DFT results

- CaSc2Zn9(100) slab in C2/m, no. 12, 8.5 Å film: r2SCAN+D3(BJ) D(E) averaged from about 0.2 eV below to about 0.2 eV above EF 0.620 states/eV per atom
- In5Sn2(001) slab in C2/m, no. 12, 14.7 Å film: r²SCAN (remark: doubtful) D(E) averaged from about 0.2 eV below to about 0.2 eV above EF 0.470 states/eV per atom
- TaMoS2Te2 in Pm, no. 6, isolated sheet, 3 layers: HSE06 D(E) averaged from about 0.2 eV below to about 0.2 eV above EF 0.366 states/eV per atom
- RhPd5(110) slab in P4/mmm, no. 123, 3.9 Å film: HSE06 (remark: doubtful) D(E) averaged from about 0.2 eV below to about 0.2 eV above EF 0.904 states/eV per atom